Calculated properties

formula & case & theory & remark & result \\
\hline
bilayer of GaSe-type Ga2SSe (Se-Ga-Ga-S from the bottom) on SnS2 in AbC BaaB stacking & sites lettered from the bottom, anions in capitals, strained to a common lattice & rev-vdW-DF2 & not checked against measurements & valence band maximum relative to the vacuum above -6.261 eV; conduction band minimum relative to the vacuum above -5.709 eV \\
a bilayer of SnSSe (Se-Sn-S from the bottom) on SnS2 in AbC BcA stacking & sites lettered from the bottom, anions in capitals, strained to a common lattice & r2SCAN+rVV10 & not checked against measurements & valence band maximum relative to the vacuum above (at Γ) -6.545 eV; share of the valence band maximum on layer 1 from the bottom 0.00 %; share of the valence band maximum on layer 2 from the bottom 100 %; conduction band minimum relative to the vacuum above (at M) -5.632 eV; share of the conduction band minimum on layer 1 from the bottom 74 %; share of the conduction band minimum on layer 2 from the bottom 26 % \\
bilayer of ZrSSe (S-Zr-Se from the bottom) on ZrSSe (Se-Zr-S from the bottom) in AcB CaB stacking & sites lettered from the bottom, anions in capitals & rev-vdW-DF2 with spin-orbit coupling & not checked against measurements & valence band maximum relative to the vacuum above (at Γ) -5.882 eV; share of the valence band maximum on layer 1 from the bottom 39 %; share of the valence band maximum on layer 2 from the bottom 61 %; conduction band minimum relative to the vacuum above (at M) -5.399 eV; share of the conduction band minimum on layer 1 from the bottom 76 %; share of the conduction band minimum on layer 2 from the bottom 24 % \\
bilayer of GaSe-type Ga2SeTe (Se-Ga-Ga-Te from the bottom) on ZrSe2 in AbC BaaB stacking & sites lettered from the bottom, anions in capitals, strained to a common lattice & rev-vdW-DF2 with spin-orbit coupling & not checked against measurements; rough, as the gap is nearly or fully closed & valence band maximum relative to the vacuum above (at Γ) -4.659 eV; share of the valence band maximum on layer 1 from the bottom 0.00 %; share of the valence band maximum on layer 2 from the bottom 100 %; conduction band minimum relative to the vacuum above (at M) -4.754 eV; share of the conduction band minimum on layer 1 from the bottom 99 %; share of the conduction band minimum on layer 2 from the bottom 1 % \\